fergusonite yttrium niobate
functional: PBEsol
minimum nearest-neighbour distance for Nb: 1.854 angstrom

TiNbN₂ [C2/m]
functional: PBEsol
minimum nearest-neighbour distance for Nb: 2.147 angstrom

SbNbO₄ [P2₁/c], started as P-1
functional: r2SCAN
minimum nearest-neighbour distance for Nb: 1.797 angstrom

LiNbO₃ (lithium niobate) [C2/c]
functional: PBEsol
minimum nearest-neighbour distance for Nb: 1.886 angstrom

HfNb [C2/m]
functional: PBEsol
minimum nearest-neighbour distance for Nb: 2.815 angstrom

baddeleyite-type NbNO [P21/c]
functional: PBEsol
minimum nearest-neighbour distance for Nb: 1.986 angstrom